Crystal, Case, Functional, Remark, Calculated mean energy of the lowest majority-spin Mn d level in the gap above the valence band edge [eV], Calculated bottom of the lowest majority-spin Mn d level in the gap (above the valence band edge) [eV], "Calculated lowest majority-spin Mn d defect level in the band gap, top relative to the VBM [eV]", Occupation of the lowest majority-spin Mn d level in the band gap [%], Share on Mn of the lowest majority-spin Mn d level in the gap [%]
"ZnO:Mn (P6_3mc, N_Mn = 5.9×10²⁰ cm⁻³, substitutional on 1.39% of the Zn sublattice)", "neutral dopants arranged periodically, fixed undoped r2SCAN cell, without spin-orbit interaction", LAK on r2SCAN geometries, not checked against measurements, 0.080, 0.07, 0.090, 100, 64